DFT results

RuO2 adsorbed on Ru(0001) precovered with 9.8 O per nm², 1.02 nm² cell by rev-vdW-DF2 -> minimum Ru-Ru bond length between adsorbate and surface 2.52 Å, shortest interfacial O–Ru bond, adsorbate O to surface Ru 2.00 Å, longest ruthenium-oxygen bond length in the adsorbate 1.81 Å